Within DFT (PBE), Ca<sub>8</sub>P<sub>2</sub>SbAsI<sub>4</sub> (P-1) is found to have a hole effective mass (harmonic mean over directions) of 0.623 m_0 and an energy of mixing ΔE<sub>mix</sub> (reference states: Ca<sub>4</sub>PAsI<sub>2</sub> and Ca<sub>4</sub>PSbI<sub>2</sub>, both in space group C2/m) of 3.359 meV atom⁻¹.

Within optB86b-vdW, WGeSi (I4mm) is found to have a N(E) within ~0.2 eV of E<sub>F</sub> of 0.168 states/eV per atom and an average Fermi velocity of 4.793 10⁵ m/s.